Compound, System, Functional, Remark, Quadrupole interaction constant C_Q of the ⁷¹Ga nucleus [MHz]
amorphous InGaZnO4 of low density (5.53 g/cm³), "Ga atom (bonded to 4 O; 3.28 Å from the defect) at an O vacancy holding two H (charge +2; as one H on metal and a hydroxyl; the missing O was bonded to 1 In, 1 Ga and 1 Zn; nearest metals Zn at 1.9 Å, In at 2.1 Å, Ga at 2.7 Å, Zn at 3.4 Å and Zn at 3.4 Å)", HSE06 on r²SCAN geometries, such values missed their lab check; a learned potential made the glass, 16.9